{"compound": "Ca2TiSnO6", "space_group": "Pmm2", "system": "at 4 GPa", "method": "PET-OMAD-S (machine-learned potential)", "cell volume per atom [Å³/atom]": 12.1}
{"compound": "ordered Hf0.5Ti0.5SiO4", "space_group": "Pmmm", "method": "SevenNet-0 (machine-learned potential)", "cell volume per atom [Å³/atom]": 10.0}